DFT results

| compound | symmetry | system | theory | result |
|---|---|---|---|---|
| SnSb4As3 | Pm | - | r²SCAN | spin polarization P of the electric current (P < 0 for minority spin) 0.00 %; minimum plasma energy ħω_p over all directions 3.01 eV; ω_p (maximum over directions) 3.70 eV; ρ_0λ 34.2 10⁻¹⁶ Ω m²; resistivity–mean free path product along the most favorable axis 30.8 10⁻¹⁶ Ω m²; resistivity times electron mean free path along the axis where the product is largest 42.6 10⁻¹⁶ Ω m² |
| orthorhombic gallium sesquiselenide | - | - | vdW-DF-cx | total magnetic moment per atom 0.0 μ_B/atom |
| Sc7O2N5 | C2/m | wavelength: 633, thickness: 10 | GGA-PBEsol | color coordinate a* 4; CIE b* -31; C*_ab 31; integrated solar absorptance A_sol of an optically flat surface 47 %; visible light transmittance of a film 10 nm thick 93 %; hyperbolic bandwidth 0.00 eV |
| Cs3NaCuSiAs3 | P-6 | - | r2SCAN with independent particles and HSE06's gap | spread in the absorption edge across light polarizations 0.47 eV; ion-clamped dielectric constant within the independent-particle approximation (IPA) 7.51; maximum theoretical power conversion efficiency (PCE) of a solar absorber layer 500 nm thick 26.2 %; absorption coefficient at 589 nm 17.61 per μm |
| La4In3 | R-3 | wavelength: 350, thickness: 10 | GGA-PBEsol | CIE b* 3; C*_ab 3; integrated solar absorptance A_sol of an optically flat surface 36 %; visible light transmittance of a film 10 nm thick 22 %; hyperbolic bandwidth 0.00 eV; reflectance difference between polarizations at 350 nm 3 points |
| Zn2BiSb3 | P41 | - | r²SCAN | volumetric mass density 6.07 g/cm3; energy relative to the most stable decomposition products 30 meV per atom; E_coh 2.19 eV per atom |
| Bi2Ge4Se7 | Cm | - | r2SCAN+D4 | formation enthalpy -0.3 eV per atom |
| ordered Mg0.8Hg0.2S | I4/m | - | r²SCAN | formation enthalpy -1.3 eV per atom |
| Na2BaO | I4/mmm | - | r²SCAN | volumetric mass density 2.86 g/cm3; energy relative to the most stable decomposition products 46 meV per atom; E_coh 3.09 eV per atom; total DOS at the Fermi energy 0.22 per eV per atom |
| Th3SnO8 | Pca21 | - | HSE | atomic volume 14 A^3/atom |
| ordered ZnGa0.5Al1.5 | Cmcm | - | optB86b-vdW | volumetric mass density 4.80 g/cm3; energy relative to the most stable decomposition products 40 meV per atom; total DOS at the Fermi energy 0.34 per eV per atom |
| CaCo4 | I4/mmm | - | GGA-PBEsol | smallest principal value of the phonon-limited resistivity tensor at 300 K 7.75 μΩ cm; mean current spin polarization ⟨P⟩ (e-ph scattering only) 90 %; abs(mean current spin polarization), e–ph scattering only 90 %; phonon-limited current spin polarization P, maximized over direction 95 % |
| Na2Cd3GeTe3Se3 | P1 | - | r²SCAN | formation enthalpy -0.7 eV per atom |
| CoPd2 | Immm | - | r²SCAN | compression modulus 174 GPa |
| NiMnCr2O6 | R3 | temperature: 300 | r2SCAN+U | Γ_4ph/Γ_total of heat-carrying phonons at 300 K (r2SCAN+U, BTE) 2.0 %; r2SCAN+U BTE phonon MFP at 50% thermal conductivity accumulation at 300 K 90.9 nm |
| Ta2NbB2 | Cmmm | (151) surface | r²SCAN | surface energy 3.2 J m⁻² |